First-principles data

r2SCAN run on EuCO2Cl (C2/m) finished: density = 4.95 g/cm³, energy above competing phases = 42 meV/atom, cohesive energy = 5.57 eV/atom
HSE06 run on rhombohedral MgZrF6 (magnesium fluorozirconate) (No. 148) finished: calculated band gap = 9.35 eV
PBEsol run on tetragonal YbKO2 (No. 122) finished: energy to lift an f electron into the empty bands, in the Hubbard-I limit = 7.3 eV
PBE run on hexagonal Al3CoY3Si2 (No. 189) finished: volume = 18.9 Å³/atom
r2SCAN run on monoclinic CuGdS2 (No. 14) finished: net magnetic moment = 0.00 μB/atom
r2SCAN+U+rVV10 run on WI2Cl2 (C2/m) finished: net magnetic moment = 0.40 μB/atom
r2SCAN+U run on LiVO(PO4) (P1) finished: density = 3.32 g/cm³
PBE run on MnNiAs (P4/nmm) finished: net magnetic moment = 0.00 μB/atom
r2SCAN run on hexagonal Hg3Gd (No. 194) finished: volume = 23.8 Å³/atom
r2SCAN run on tetragonal Al2CuFe (No. 139) finished: net magnetic moment = 0.00 μB/atom
r2SCAN run on hexagonal BaMgSiO4 (barium magnesium orthosilicate) (No. 173) finished: formation energy = -3.16 eV/atom
r2SCAN+U+rVV10 run on iron(III) phosphate-II finished: gain of a spin spiral over the lowest collinear order = 0.0 meV per magnetic atom, twist of the spin spiral = 0 ° per nm, angle from collinear of the spiral's nearest spins that turn = 0.00 °, share of a twist's cost that competing couplings take away = 65 %
r2SCAN+U run on tetragonal CoNiKF6 (No. 129) finished: volume = 13.5 Å³/atom
PBE run on cubic GaCoNbLi (No. 216) finished: volume = 13.0 Å³/atom
r2SCAN run on CeIr2B2 (Fddd) finished: density = 12.05 g/cm³, cohesive energy = 6.95 eV/atom, states at Fermi level = 0.53 per eV per atom
PBE run on CaFeCrO4 (Imma) finished: density = 4.27 g/cm³, energy above competing phases = 101 meV/atom, cohesive energy = 5.31 eV/atom
r2SCAN run on orthorhombic Mn4KAsS3 (No. 63) finished: formation energy = -0.98 eV/atom
r2SCAN+rVV10 run on β-gallium monosulfide finished: density = 3.91 g/cm³, energy above competing phases = -92 meV/atom, cohesive energy = 3.83 eV/atom; vs measured: density 3.75 g/cm³ (hexagonal)
r2SCAN run on La2Be2O5 (C2/c) finished: calculated band gap = 4.44 eV
r2SCAN+U run on orthorhombic CoF3 (cobalt(III) fluoride) (No. 74) finished: net magnetic moment = 0.00 μB/atom
PBE run on Lu2CdS4 (Fd-3m) finished: net magnetic moment = 0.00 μB/atom
PBEsol+DMFT at 600 K run on tetragonal spinel Cu2GeO4, double counting: following, kelvin: 600 finished: magnetic ions' share of the states at the poorer edge of the gap by DMFT, taken as 0 if there is no gap or a wide band sets it = 45 %
r2SCAN run on hexagonal ReNbSi (No. 189) finished: bulk modulus = 262 GPa
HSE06 run on elpasolite InNaK2F6 finished: calculated band gap = 7.65 eV
r2SCAN run on rhombohedral RhTlK2F6 (No. 146) finished: formation energy = -2.40 eV/atom
r2SCAN+rVV10 run on hexagonal BiSrRb (No. 189) finished: bulk modulus = 21 GPa
PBE run on Lu2HfO4Br2 (I4/mmm) finished: volume = 18.6 Å³/atom
r2SCAN+U run on MnO2 (I41/amd) finished: density = 4.71 g/cm³, energy above competing phases = 96 meV/atom; vs measured: MnO2 (phase not stated): density 5.03 g/cm³ (298 K)
G0W0 with the Bethe-Salpeter equation (from r2SCAN) run on tetragonal Na3PSe4 (sodium tetraselenophosphate) (No. 114) finished: calculated optical gap by G0W0 and the Bethe-Salpeter equation = 2.69 eV, energy of the lowest direct exciton by G0W0 and the Bethe-Salpeter equation = 2.69 eV, calculated binding energy of the exciton that the optical gap counts = 0.29 eV
r2SCAN+rVV10 run on monoclinic LiAlTe2 (lithium aluminum ditelluride) (No. 14) finished: formation energy = -0.75 eV/atom
r2SCAN run on rhombohedral HfAcLuBaO6 (No. 146) finished: volume = 15.0 Å³/atom
r2SCAN run on orthorhombic ScLaBaO4 (No. 63) finished: formation energy = -3.56 eV/atom